Calculated properties

Hf4WC5 in R-3m, Ta substituting for Hf (site 1 of 2), 1 in 12; DFT-PBEsol; near-Fermi-level density of states (DOS, window half-width ≈ 0.4 eV) 0.196 states/eV per atom